Simulation summary

We ran transition-state theory on optB88-vdW//r²SCAN+rVV10 on the reaction O-H* + Hf(NMe2)4 → O-Hf(NMe2)3* + HNMe2 (Hf(NMe2)4 = tetrakis(dimethylamido)hafnium) at a full inhibitor layer of trimethoxy(phenyl)silane (bound by SiPh(OMe)3 + H* → SiC8H11O2* + CH4O; 2.1 per nm²), less one molecule per cell, on a-SiO2 with an OH site density of 4.1 sites/nm² (1.45 nm² surface unit cell, gas-phase pressure of 10 Pa) (remark: not checked against measurements; one patch of a glass that a learned potential made; the reference layer relaxed to a lower form; the slab has a lower form; with estimated vibrations) and found that its Arrhenius activation energy for desorption of the gaseous product at 250 °C is 0.66 eV and its log10 of the first-order rate constant for desorption of the gaseous product in s⁻¹ at 250 °C is 9.6.
We ran r²SCAN+rVV10 on a free-standing (111) slab of polar orthorhombic (Pca21) ZrO2 with 8 cation layers (c-axis polarization, per 46 Å² cell: 1 extra OH⁻ on the positive side, 1 extra H⁺ on the negative side) (remark: not checked against measurements) and found that its mean cation–O bond length for 2-coordinate O on the positively polarized surface is 2.03 Å, its mean Bader charge of 2-coordinate oxygen at the positively polarised face is -1.28 e, its mean cation–O bond length for 3-coordinate O on the positively polarized surface is 2.19 Å, its mean Bader charge of 3-coordinate oxygen at the positively polarised face is -1.33 e, its mean cation–O bond length for 4-coordinate O on the positively polarized surface is 2.20 Å and its mean Bader charge of 4-coordinate oxygen at the positively polarised face is -1.35 e.
When tetragonal P42/nmc HfO2 with La and Ta substituting 3.12% and 3.12% of the cations, respectively (cell and ions relaxed to zero stress, single Hf30LaTaO64 SQS cell) is calculated with r2SCAN (remark: the same calculation in r2SCAN+rVV10 missed its lab check; the tetragonal cell is distorted, and is tetragonal only on average; functionals disagree widely), the average low-frequency dielectric constant at constant strain is 60.9, the smallest principal static relative permittivity, strain-clamped is 19.2, the intermediate principal clamped static permittivity ε^S is 63.7 and the highest principal component of the static clamped-strain permittivity is 99.8.
We ran rev-vdW-DF2 on a 4-layer stack of InSe in AbbA BccB AbbA BccB stacking (site order: bottom to top, uppercase = anion) (remark: not checked against measurements) and found that its out-of-plane distance between the interfacial atomic planes of layers 1 and 2 from the bottom is 3.012 Å, its out-of-plane distance between the interfacial atomic planes of layers 2 and 3 from the bottom is 3.008 Å and its out-of-plane distance between the interfacial atomic planes of layers 3 and 4 from the bottom is 3.012 Å.
We ran scalar-relativistic ωB97M-V on an isolated pair of neutral Cl and Sr atoms (lowest electronic state found, relative to the separate atoms) (remark: not checked against measurements) and found that its interaction potential at an internuclear distance of 0.2 Å is 11752.8 eV, its interaction potential at an internuclear distance of 0.25 Å is 7193.1 eV, its interaction potential at an internuclear distance of 0.3 Å is 4696.9 eV, its interaction potential at an internuclear distance of 0.35 Å is 3251.4 eV, its interaction potential at an internuclear distance of 0.4 Å is 2350.4 eV and its interaction potential at an internuclear distance of 0.45 Å is 1703.2 eV.
When gaseous Ti(OiPr)4 (name: tetraisopropoxotitanium (TTIP)) is calculated with ωB97M-V//ωB97X-D3(BJ), the energy change of the cation on relaxation from the neutral geometry is -0.67 eV.
When Al–O bond rupture upon HF2⁻ attack on the Al-silicate model compound Al(OH)2(H2O)-OSi(OH)3 in aqueous media (1 M etchant, 3 more waters treated explicitly, bond from the metal to the incoming group forms first) is calculated with LC-ωPBE-D3(BJ)/SMD//B3LYP-D4 (remark: this method missed its lab check; in ωB97M-V/SMD it lies below a neighboring minimum, so is no barrier from that side; includes the metal's uptake of water; the metal may hold too few waters; forms with a further bridge, which can be much lower, were left out), the Gibbs free energy of the fourth transition state (Al-O bond cleavage) relative to the separated reactants at 25 °C is -37.1 kJ/mol.
When an O atom (neighbours Ga at 1.92 Å (which has 4 O), Zn at 1.94 Å (4 O), Zn at 1.99 Å (4 O), Zn at 2.06 Å (4 O); 2.96 Å from the defect) at interstitial H (charge -1; as H on metal; nearest metals Zn at 1.7 Å, In at 2.0 Å, Zn at 2.4 Å, Zn at 3.1 Å and Ga at 3.3 Å) in amorphous multicomponent oxide with In, Ga and Zn cations in a mole ratio of 1:1:4 is calculated with LAK ΔSCF on r²SCAN geometries (remark: not checked against measurements; a learned potential made the glass; usually not the lowest form at this charge; without the cell's charged background, about 0.2 eV higher per unit of positive charge), the oxygen 1s core-level binding energy minus its mean value in the film without defects is 0.33 eV.
We ran transition-state theory on r²SCAN+rVV10 on tetraisopropoxohafnium adsorbed on a full inhibitor layer of butanethiol (bound by BuSH → C4H9S* + ½ H2; 5.7 per nm²) on bare Ru(0001) (1.57 nm² cell, gas at 10 Pa) (remark: not checked against measurements; with estimated vibrations) and found that its log10(equilibrium coverage) of the molecularly adsorbed species at 250 °C, as a fraction of sites and with reactions neglected is -8.7.
We ran LDA on the polar Pca2₁ phase of ZrO2 with 3.12 cat.% Sr and compensating vacancies on 1.56% of O sites ((001) thin film, in-plane biaxial strain 0%, one Zr31SrO63 quasirandom supercell, homogeneous ferroelectric switching along the polar/spacer layer-exchange path) (remark: the same calculation in r2SCAN+rVV10 missed its lab check; real films switch at far lower fields) and found that its theoretical intrinsic coercivity from the steepest slope of the polarization-reversal path, forward is 8.2 MV/cm and its ideal coercive field from the steepest point of the switching energy profile, backward is 6.8 MV/cm.
We ran r²SCAN-D4/SMD//B3LYP-D4 on hydrolytic Si–N scission by the acid H3O⁺(aq) in a Si(OH)2F-NHSiH3 cluster representing silicon nitride (3 added explicit waters, c(etchant) = 1 mol/L, along the associative path) (remark: this method missed its lab check) and found that its relative free energy of the product complex (PC) at 25 °C, with the sum of the isolated reactants set to zero is -33.8 kJ/mol.
When the isolated neutral I–Bi diatomic system (head-on approach along the lowest potential curve found, at the stated c.m. energy) is calculated with scalar-relativistic ωB97M-V (remark: not checked against measurements), the minimum internuclear distance at a collision energy of 300 eV is 1.063 Å, the minimum internuclear distance at a collision energy of 1000 eV is 0.795 Å and the minimum internuclear distance at a collision energy of 3000 eV is 0.581 Å.
When the elementary step CCCHCHCHO* + O* → CCCHCCHO* + OH* on Cu(111) is calculated with harmonic transition-state theory on RPBE//rev-vdW-DF2, the common logarithm of the rate constant of the forward reaction in s⁻¹ per site, at 200 °C and unit coverages is 2.3, the common logarithm of the rate constant of the forward reaction in s⁻¹ per site, at 300 °C and unit coverages is 4.1, the common logarithm of the rate constant of the forward reaction in s⁻¹ per site, at 400 °C and unit coverages is 5.4 and the log10(k_rev/s⁻¹) at 300 °C, per site at unit coverages is 5.1.
We ran optB88-vdW//rev-vdW-DF2 on the elementary step CH3C(CH2)N* → CH3C(CH)N* + H* at the Al/Ni-terminated (110) surface of NiAl (remark: the same calculation in rev-vdW-DF2 missed its lab check) and found that its reaction barrier measured from the adsorbed reactant is 0.78 eV.
We ran r2SCAN on an In atom (neighbours O at 2.08, 2.11, 2.14, 2.29 and 2.31 Å; nearest metal In at 3.06 Å; 2.13 Å from the defect) at an O vacancy (charge +1; the missing O was bonded to 4 In; nearest metals In at 1.9 Å, In at 2.1 Å, In at 2.3 Å, In at 2.5 Å and Ga at 3.4 Å) in amorphous In-Ga oxide (In:Ga = 2:1) (remark: a learned potential made the glass; it may ionize in a larger cell; this form is never the stable one in HSE06) and found that its s-orbital spin population in the atom's PAW sphere is 0.032 electrons, its atomic p spin population (PAW sphere) is 0.026 electrons and its spin-up minus spin-down d occupation in the atom's PAW sphere is 0.008 electrons.
When an In atom (with a share of the trapped electrons; neighbours O at 2.24, 2.25, 2.44 and 2.63 Å; nearest metal Ga at 3.15 Å; 3.74 Å from the defect) at an O vacancy holding one H (charge -1; as H on metal; the missing O was bonded to 2 In and 1 Ga; nearest metals Ga at 1.7 Å, In at 2.6 Å, Ga at 3.2 Å, Zn at 3.3 Å and In at 3.5 Å) in InGaZnO4 (amorphous, low density, 4.75 g/cm³) is calculated with HSE06 ΔSCF on r²SCAN geometries (remark: not checked against measurements; a learned potential made the glass; it may ionize in a larger cell; metals trap two of the electrons, and in HSE06 such forms are almost never as stable as charge +1; without the cell's charged background, about 0.2 eV higher per unit of positive charge), the indium 3d core-level binding energy minus its mean value in the film without defects is -1.47 eV.
We ran r²SCAN+rVV10 on a free-standing (0001) film of 10 cation layers cut from layered hexagonal (P63/mmc) GaN (indices based on a 3.3 × 3.3 × 4.7 Å unit cell, bare surfaces) (remark: the same calculation in HSE06 missed its lab check; the k-mesh can miss a band edge) and found that its IP (bulk VBM, average of both sides) is 5.01 eV.
We ran CCSD(T)//ωB97X-D3(BJ) on the gas-phase dissociative ionization e⁻ + BH2(NMe2) → BH2⁺ + NMe2 + 2 e⁻ (remark: not checked against measurements) and found that its thermochemical onset at 0 K is 13.89 eV.
We ran r²SCAN+rVV10 on the reaction Si-H* + Si2H6 → Si-SiH2(SiH3)* + H2 on H/Si(110) (1 H on each first-layer Si) (1.25 nm² periodic slab model) (remark: not checked against measurements) and found that its reaction energy with the products still adsorbed, referenced to the separated reactants is -0.22 eV, its overall energy change of reaction from isolated reactants to isolated products is -0.18 eV and its by-product desorption energy is 0.04 eV.
When the first transition state in the aqueous cleavage of the Zn-O bond of Zn(OH)(H2O)2-OZn(OH)(H2O)2 (a cluster model of an oxide of In, Ga, Zn or Sn, such as IGZO or ITO) by HBr (3 further explicit waters, etchant at 1 mol/L, its parts already together, a path on which the metal first binds the new group; at this point: Zn-Br forms and Zn-O breaks) is calculated with ωB97M-V/SMD//B3LYP-D4, the Wiberg bond order between the central Zn and the leaving O is 0.18, the intrinsic atomic orbital partial charge on the central zinc atom is 1.53 e, the IAO atomic charge on the departing O atom is -1.09 e and the Wiberg bond order (WBO) of the forming zinc–bromine bond is 0.07.
We ran LAK on r²SCAN geometries on an H atom (neighbours Zn at 1.73 Å (which has 4 O), Zn at 1.76 Å (4 O); nearest O at 2.44 and 2.47 Å) at interstitial H (charge 0; as H on metal; nearest metals Zn at 1.7 Å, Zn at 1.8 Å, Zn at 2.9 Å, Zn at 3.2 Å and Zn at 3.2 Å) in amorphous In-Zn-O with In:Zn = 1:5 (remark: a learned potential made the glass; this form is never the stable one in HSE06) and found that its s-orbital spin population in the atom's PAW sphere is 0.143 electrons.
When one Cl atom replacing one O atom in amorphous In-Ga-Zn oxide (In:Ga:Zn atomic ratio 3:2:1) (averaged over sites) is calculated with r2SCAN (remark: a learned potential made the glass; not checked against measurements), the ΔE_rxn of O vacancy filling (½Cl2 reference, charge 0 → +1, EF = EC, negative when favored) is -2.25 eV and the ΔE_rxn of O vacancy filling (½Cl2 reference, charge +2 → +1, EF = EC, negative when favored) is -1.79 eV.
When Be-Ge co-doped wurtzite AlN with 16.7% Be and 16.7% Ge on the cation sites (cell and ions relaxed to zero stress, single Al32Be8Ge8N48 SQS cell) is calculated with PBEsol (remark: the same calculation in r2SCAN+rVV10 missed its lab check), the electromechanical coupling coefficient k_t² is 4.4 %.
When tBuNH2 adsorbed on bare W(110) (intact molecule, surface coverage 0.88 nm^-2) is calculated with vdW-DF2 (remark: the same calculation in r2SCAN+rVV10 missed its lab check), the adsorption energy, defined as E(adsorbate/surface) − E(surface) − E(free adsorbate) is -1.03 eV.